DFT results

* orthorhombic HfTa₃Si₂ in Fmm2, No. 42, neutral carbon in an interstitial position, 36-atom simulation cell, with respect to the elemental phases: OFR2 (remark: doubtful: it includes the strain energy of another functional's geometry) defect formation energy 1.04 eV
* Ba3AlSn2O9 in P-3m1, neutral H interstitial, 30-atom cell, from the pure elements: PET-OMat-S (machine-learned potential) defect formation energy -1.60 eV
* AuAg5Te8 in I-4, neutral C interstitial, 28-atom cell, from the pure elements: DFT (LDA) (remark: doubtful: it includes the strain energy of another functional's geometry) defect formation energy 3.74 eV
* cubic Zr₆PtIn in Pm3̄, No. 200, neutral missing indium atom, 32-atom simulation cell, with respect to the elemental phases: DFT-HSE06 (remark: doubtful: it includes the strain energy of another functional's geometry) defect formation energy 4.00 eV